Computed values

Calculations on CaFeO2 (R-3m) with r2SCAN+U (remark: the magnetic order is undecided) yield a largest atomic magnetic moment of 3.54 μB, a Js of 0.00 T and an energetic preference for ferromagnetism over the lowest-lying alternative ordering of 0.0 meV per magnetic atom.
With r²SCAN, we obtain for CaNiN2 (P4/mmm) a largest atomic magnetic moment of 0.58 μB and an energetic preference for ferromagnetism over the lowest-lying alternative ordering of -32.3 meV per magnetic atom.
With r2SCAN+U+rVV10, we obtain for AuCrF7 (P-1) a largest atomic magnetic moment of 1.60 μB, a Js of 0.00 T and an energetic preference for ferromagnetism over the lowest-lying alternative ordering of -11 meV per magnetic atom.
With r²SCAN, we obtain for LaCr3 (I4/mmm) (remark: the magnetic order is undecided) a largest atomic magnetic moment of 3.16 μB, a Js of 0.00 T and a magnitude of the spin polarization at the Fermi level of 0.00 %.
Calculations on VCo3Pd2 (C2/m) with r²SCAN (remark: the magnetic order is undecided) yield a largest atomic magnetic moment of 1.99 μB, a Js of 0.58 T and a magnitude of the spin polarization at the Fermi level of 40 %.
With r2SCAN+rVV10, we obtain for Cs4TlCl6 (P4/mnc) a largest atomic magnetic moment of 0.22 μB, a Js of 0.00 T and an energetic preference for ferromagnetism over the lowest-lying alternative ordering of -6 meV per magnetic atom.
Calculations on Mg9V7O16 (C2/m) with r2SCAN+U yield a largest atomic magnetic moment of 2.21 μB, a Js of 0.00 T and an energetic preference for ferromagnetism over the lowest-lying alternative ordering of -234 meV per magnetic atom.
With GGA-PBEsol, we obtain for MgHfFe2Si2H2 (P4mm) (remark: the magnetic order is undecided) a largest atomic magnetic moment of 0.99 μB, a Js of 0.27 T, a magnitude of the spin polarization at the Fermi level of 52 % and an energetic preference for ferromagnetism over the lowest-lying alternative ordering of 0.0 meV per magnetic atom.